DFT results

Crystal; Case; Method; Remark; Segregation energy from an interstitial site in bulk NiSi (negative if bound) (most stable site) [eV]
nitrogen atom occupying an interstitial hole at the (110) twin grain boundary in MnP-type NiSi; Γ = 1/0.68 atoms/nm²; r²SCAN; not checked against measurements; -0.49